DFT results

When a surface O atom (bonded to Si, and to Sn of the adsorbate; 0.4 Å below the adsorbate-free surface's top heavy atom) beside the adsorbed product of the step O-Sn(NMe2)3* + H2O → O-Sn(NMe2)2(OH)* + HNMe2 (earlier: Sn(NMe2)4 binds at O-H and loses NMe2 as HNMe2) on low-cristobalite SiO2 (101) facet terminated by single silanols at 4.9/nm² (coverage 0.61 per nm²) is calculated with r²SCAN on r²SCAN+rVV10 geometries (remark: the product may have lower forms), the net Bader charge of the oxygen atom in the ground state is -1.49 e and the final-state Bader charge of O, including the core-hole charge is -0.85 e.
We ran DFT-r2SCAN on interstitial Cu in monoclinic HfO2 (space group P21/c) (charge -1, atom: O with 1 Cu at 1.95 Å and 3 Hf at 2.14 to 2.18 Å, 2.0 Å from the defect) and found that its net Bader charge on O in the ground state is -1.30 e and its O Bader charge variation ΔQ with respect to the perfect lattice is 0.00 e.